DFT results

Task: estimate the DFT (r2SCAN) result for CrWCl6 [Cm].
Answer: magnetic moment 0.50 μB per atom

Q: What does DFT (PBE) give for TiV8 [I4/mmm]?
A: The magnetic moment is 0.00 μB per atom.

Task: estimate the DFT (r2SCAN) result for MgTi4MnBi2 [I4/mcm].
Answer: magnetic moment 0.00 μB per atom

Task: estimate the DFT (PBE) result for Sc3Zr2Sb3 [P6_3/mcm].
Answer: magnetic moment 0.00 μB per atom